First-principles data

TiHfSi4 [F222]; PBEsol; E_f: -0.62 eV/atom
VTaN2 [P31m]; PBE; E_f: -1.08 eV/atom
CdMg2Se2S [Cmc21]; LDA; E_f: -1.09 eV/atom
CdMgMoWO8 [P2]; LDA; E_f: -2.42 eV/atom